Calculated properties

Pd$_{5}$Rh(010) slab (Cmmm, no. 65), slab thickness = 5.8 Å
functional: WC
density of states within about 0.2 eV of the Fermi level: 2.241 states/eV per atom

MoTaS$_{3}$Se (Pmc2$_{1}$, no. 26), two-dimensional crystal, layer count 1
functional: DFT (r2SCAN)
density of states within about 0.2 eV of the Fermi level: 0.369 states/eV per atom

Ag4Cu (I4/m), (100) surface, 9.5 Å film
functional: DFT-PBEsol
work function: 4.21 eV

YClBr$_{2}$ (C2/m, no. 12), Te$_\text{Br}$ center, 1 in every 16 substituted
functional: evGW@r²SCAN
calculated gap between filled and empty levels: 3.634 eV

wolframite indium tantalate (P2/c, no. 13), Re$_\text{Ta}$ center, 1 in every 4 substituted
functional: DFT (r2SCAN)
remark: doubtful
largest spin moment on one atom: 1.019 μB

hafnium dodecaboride(001) slab (Fm$\bar{3}$m, no. 225), slab thickness = 3.7 Å
functional: DFT (LDA)
surface energy: 4.08 J/m²

ordered Sn$_{0.6}$Ge$_{0.4}$S$_{0.4}$Se$_{1.6}$ (Cm, no. 8)
functional: sX-LDA
calculated smallest direct gap: 0.681 eV

Ti4BiN2S (P-6m2), (11-20) surface, 8.0 Å film
functional: hybrid DFT (HSE06)
remark: doubtful: it includes the strain energy of another functional's geometry
surface energy: 1.41 J/m²

Mg5Zr4 (I4/mmm), (101) surface, 7.6 Å film
functional: WC
remark: doubtful: it includes the strain energy of another functional's geometry
surface energy: 1.55 J/m²

LaRbSiC$_{4}$N$_{8}$ (I$\bar{4}$, no. 82), V$_\text{N}^{0}$ center (3-fold site), simulation box of 30 atoms
functional: hybrid DFT (HSE06)
mean outward shift of the defect site's first shell of neighbours: -0.749 Å
largest shift of a host atom: 0.854 Å

Al$_{2}$InP$_{2}$Sb(100) slab (I$\bar{4}$m2, no. 119), slab thickness = 6.2 Å
functional: mBEEF
surface energy: 0.77 J/m²

BiAlS$_{2}$(11$\bar{2}$0) slab (R$\bar{3}$m, no. 166), slab thickness = 5.2 Å
functional: HISS
ionization energy: 5.27 eV